compound, space group, case, theory, result
CdSiP2, I-42d, interstitial P, r²SCAN with HSE06 band edges, 0–0 transition energy for electron capture starting from charge state +1 1.17 eV; Franck-Condon shift dFC for capture of an electron by a center of charge +1 1.15 eV
Cu1 La1 O1 Se1, P4/nmm, F atom occupying a Se lattice site (FSe), r²SCAN with HSE06 band edges, "zero-phonon transition energy for hole capture by the q = 0 defect 1.52 eV; reorganisation energy λ for hole capture by a centre of charge 0 0.73 eV; mean phonon energy ħω for hole capture at q = 0 14 meV; lower bound on the Huang–Rhys factor S for hole capture in charge state 0 53.7; ΔEb (classical, nonradiative hole capture, q = 0) 0.21 eV; peak emission energy Eem for hole capture at charge 0 (if radiative) 0.79 eV"